Calculated properties

O_i in a-Ga-Zn-O (Ga:Zn = 1:2), at a site where it rests at charge 0 as a peroxide ion, with O bonded to Zn at 1.97 Å, Zn at 2.04 Å, Zn at 2.20 Å, and O bonded to Zn at 2.01 Å, Ga at 2.20 Å, Zn at 2.50 Å by HISS (remark: a learned potential made the glass; not checked against measurements, and a related check on crystals missed; a single hole may be bound too weakly; one site in one model) → (-/2-) CTL below the CBM 1.89 eV, (-/2-) CTL above the VBM 1.81 eV
Cl_O in low-density a-InGaZnO4 (5.24 g/cm³), at an O site with original Ga–O bonds of 1.86 and 1.90 Å and Zn–O bonds of 2.03 and 2.27 Å by r²SCAN (remark: a learned potential made the glass; not checked against measurements; one site in one model; one of its charges may have a lower form; the ion has left its site, so it's more like an interstitial near a neutral vacancy; it settled at another place or with other bonds; includes a lasting rearrangement of the glass; a lower form of another sort isn't counted) → (+/-) CTL below the CBM -0.59 eV
H interstitial in amorphous In-Sn-Zn-O (In:Sn:Zn = 4:1:1), site average by DD-PBE0 (remark: a learned potential made the glass; not checked against measurements; some of its traps are shallow in r2SCAN, and may ionise in a larger cell) → (+/-) CTL below the CBM -0.78 eV, E_C − ε(+1/-1) after any downhill hop in each charge state -0.80 eV
self-trapped holes (a peroxide at charge +2) in amorphous In-Ga-Zn oxide (In:Ga:Zn = 2:3:1), on atoms within a few Å of an O site at the top of the valence band, originally bonded to Ga at 1.90 Å, Zn at 1.96 Å, In at 2.09 Å by HSE (remark: a learned potential made the glass; not checked against measurements, and a related check on crystals missed; a single hole may be bound too weakly; one site in one model) → (2+/+) CTL below the CBM 1.06 eV, (2+/+) CTL above the VBM 1.78 eV
oxygen vacancy in amorphous In–Al–Zn–O (In:Al:Zn = 3:1:2), site average by DD-PBE0 (remark: a learned potential made the glass; not checked against measurements; some of its traps are shallow in r2SCAN, and may ionise in a larger cell) → (2+/0) CTL below the CBM 0.12 eV, E_C − ε(+2/0) after any downhill hop in each charge state -0.06 eV, E_CBM − E(+2/0) with both charge states at the same site 0.32 eV
substitutional Cl on the O site in amorphous Ga-Zn-O (Ga:Zn = 1:1), on a host O site, original nearest neighbours Ga (1.83 Å), Ga (1.84 Å) and Zn (1.98 Å) by HSE (remark: a learned potential made the glass; not checked against measurements; one site in one model; one of its charges may have a lower form; the ion has left its site, so it's more like an interstitial near a neutral vacancy; includes a lasting rearrangement of the glass) → (+/-) CTL below the CBM 0.02 eV